Calculated properties

Formula & Symmetry & Case & Theory & Computed bandgap energy [eV] \\
\hline
Li3TaTe4 & P-43m & - & HSE06 hybrid DFT & 2.5 \\
Cs2RbSbF6 & #146 & - & r2SCAN meta-GGA & 5.0 \\
ordered In0.5Ga0.5P0.75As0.25 & #115 & - & TPSS & 0.8 \\
GaSb3Se4Te2 & #160 & (0001)-plane biaxial strain: +1.6% & HSE06 hybrid DFT & 0.3 \\